Formula	Symmetry	Case	Functional	Result	experiment
half-Heusler BiPdLa	-	temperature: 300, mass of: Pd, mass: 27.0	Boltzmann equation in r²SCAN, with Pd's mass set to 27	relative coherence contribution to the lattice thermal conductivity at 300 K (BTE, r2SCAN, one element's mass changed) 1.00 %; four-phonon contribution to the total scattering rate of heat-carrying phonons at 300 K with one element's mass modified (BTE, r2SCAN) 8.0 %; phonon mean free path at 50% cumulative lattice thermal conductivity at 300 K (BTE, r2SCAN, one element's mass changed) 42.3 nm; r2SCAN phonon thermal conductivity in the a direction at 300 K from Boltzmann transport theory with one element's mass artificially altered 4.67 W/m-K; b-axis lattice thermal conductivity at 300 K (BTE, r2SCAN) with the atomic mass of one element changed 4.67 W/m-K; lattice thermal conductivity along the c axis at 300 K (BTE, r2SCAN, one element's mass modified) 4.67 W/m-K	-
monoclinic intermetallic RhZn$_6$	C2/c, no. 15	-	vdW-DF-cx	crystal density 8.59 g/cm3; decomposition energy ΔE$_d$ (compound minus competing phases) 22 meV/atom; density of states at the Fermi level 0.39 per eV per atom	-
D019 Co3Pt	P63/mmc	-	r2SCAN	maximum local magnetic moment 2.05 Bohr magnetons; J$_s$ 1.47 T; magnitude of the spin polarisation P at the Fermi energy 43 %; energy gain of the FM state over the most stable alternative spin configuration 98 meV per magnetic atom	saturation magnetisation = 1.382 T (hexagonal)
monoclinic K$_3$AlO$_3$ (potassium aluminum oxide)	C2/m, no. 12	(001)-oriented surface	r2SCAN	surface formation energy 0.6 J/m2	-